Simulation summary

Calculations on B on Si's site next to Mg on Si's site in 4H-SiC in P63mc (4H polytype, charge +1, spin 1, on the quasi-cubic site of Si and the quasi-cubic site of Si, about C1 symmetry, nucleus: Si with 4 C at 1.87 to 1.90 Å, 1.87 Å from the atom with the most spin) with DD-PBE0 on HSE06 geometries (remark: the isotropic part lacks core polarization) yield a ²⁹Si isotropic hyperfine coupling constant of 9.96 MHz and a ²⁹Si anisotropic HFCC A_aniso (A∥ = A_iso + 2A_aniso) of -0.69 MHz.